compound	symmetry	case	theory	remark	result
FeNiB(110) surface	Fmmm	7.1 Å thick	PBEsol	-	density of states within about 0.2 eV of the Fermi energy 0.839 states/eV per atom; spin polarization near the Fermi level -36.80 %; largest on-site spin moment 2.697 μB
ordered In0.75Ga0.25Te0.5Se0.5	P3m1	neutral vacancy on the Ga sublattice, 32-atom simulation cell	revPBE+D3	doubtful: the moment doesn't fit the electron count, so bands are partly filled on this k-mesh	total spin moment ms of the cell 0.566 μB; largest on-site spin moment 0.069 μB
Sc2PBr3	P4/mmm	neutral Br self-interstitial, 24-atom simulation cell	PBE	-	maximum displacement of a host atom from its unrelaxed position 0.728 angstrom
La2ReO5	P4/n	-	PBEsol	-	a 8.806 angstrom; unit cell dimension c 5.914 angstrom
Pt2Mo-type VNi2(001) surface	Immm	11.3 Å thick	PBEsol	-	work function Φ 5.00 eV
Fe2Co6NiSi3	P-3m1	-	PET-OMat-S (machine-learned potential)	-	Voigt–Reuss–Hill shear modulus 62.47 GPa; VRH-averaged elastic modulus E 170.0 GPa; elastic modulus C11 339.8 GPa; elastic modulus C12 155.7 GPa; elastic modulus C13 116.7 GPa; elastic modulus C33 369.4 GPa
ordered Sc0.6In0.4N	C2/m	Zr at the In position, substitution level 1/6	PBEsol	-	substitution energy E_sub -4.11 eV
LaAlRu	Imma	-	PET-OMat-S (machine-learned potential)	-	elastic Debye temperature θD 268.5 K
In3Ga4P5As2	Cm	neutral As-on-Ga antisite (site 2 of 4), 28-atom cell	r²SCAN	-	average nearest-neighbor outward relaxation at the defect site 0.125 angstrom; maximum displacement of a host atom from its unrelaxed position 0.181 angstrom
CaPtSi3	I4mm	Sc at the Ca position, substitution level 1/5	PET-OMat-S (machine-learned potential)	-	substitution energy E_sub 0.42 eV
Mo3InSe3	P63/m	-	PBEsol	-	E_f -0.44 eV atom⁻¹
PtPdNi2SiGe3	Pm	-	PBEsol	-	volumetric mass density 9.692 g/cm3; average nearest-neighbor distance 2.375 angstrom; a 5.483 angstrom; cell parameter along the b axis 3.497 angstrom; unit cell dimension c 5.940 angstrom; β (conventional cell) 90.17 deg
vanadium dioxide	-	thin (100)-oriented layer, ~9 Å thick, outermost O replaced by S	AM05	-	magnetic moment per atom 0.32 Bohr magnetons per atom
Ni	-	(111) film, about 10 Å thick	PBEsol	-	calculated energy band gap 0.00 eV
ordered Mg3Sb0.5As1.5	Cm	neutral vacancy on the Mg sublattice (site 6 of 6), 30-atom simulation cell	mBJ	doubtful	total spin moment ms of the cell 0.319 μB; largest on-site spin moment 0.019 μB
GeSi5C5Sn	P3m1	-	PBEsol	-	a 3.226 angstrom; unit cell dimension c 16.70 angstrom